Calculated properties

Nb₃Ru₄Cu [I4/mmm] by SevenNet-0 (machine-learned potential) → lowest optical phonon at the zone centre (negative if imaginary) 59.76 cm⁻¹
VIr [P21/m], on the lattice of NbIr by HSEsol → theoretical band gap 0.0 eV
CaZnAl₄ [F-43m], using the CaMgAl₄ cell parameters by HSE06 → theoretical band gap 0.0 eV
Ti₃Si [Pm-3n] by LDA → volume 15 Å³/atom
Na₂InGaSe₄ [I-4], at 1.5 gigapascals by SCAN → volume 26 Å³/atom
HfNi₂Ga [Immm] by HISS → theoretical band gap 0.0 eV
V5Ga [Cmmm] by PET-MAD-S 1.6 (machine-learned potential) → volume 13 Å³/atom
Tl2In2BrCl5 [P1] by PBEsol → static permittivity 14
Cu₂ZnGeSe₂Te₂ [Fmm2] by r2SCAN → volume 24 Å³/atom
Nb₂CuSi₂ [Immm] by r2SCAN → volume 15 Å³/atom
Hg₄O₂TeS [Cm] by HSE06 → density of states within about 0.4 eV of the Fermi level 0.080 states/eV per atom
HfTiNi3W [R3m] by PBEsol → energy of formation -0.2 eV/atom
Pb2Fe2OS2F2 [I4/mmm], -3% biaxial strain in the (001) plane by r2SCAN+rVV10 → net moment 0.9 μB/atom
AuGaSTe [Cc] by PBEsol → theoretical band gap 1.2 eV
TaS₂ [R-3m], +4.5% shear deformation between [11-20] and [1-100] by rVV10 → theoretical band gap 0.0 eV
Zn₄GaAl [Pmmm] by HSE06 → density of states within about 0.2 eV of the Fermi level 0.241 states/eV per atom
MoNAs [Cmc2₁] by r2SCAN+rVV10 → energy of formation -0.1 eV/atom
Bi₂O₂Se [I4/mmm] by WC → theoretical smallest direct gap 1.334 eV
Cd₅SSe₃Te [R3m] by r2SCAN → mean electron mass 0.09 m_e
IrNiCu₄ [P4/mmm] by r2SCAN+rVV10 → volume 12 Å³/atom
La₃O₄Br [P4/mmm] by PBEsol (remark: without LO-TO splitting) → top optical phonon 517 cm-1
Cd₃Hg₂S₅ [R3m], uniaxial strain ε = -1% along [0001] by PBEsol+D3 → theoretical smallest direct gap 0.407 eV
Nb₂W₃C₂N₃ [P-6m2] by SCAN → energy of formation -0.5 eV/atom
HfPdCuGa₂ [I-4m2], using the HfPdCuSi₂ cell parameters by r2SCAN+SOC → theoretical band gap 0.0 eV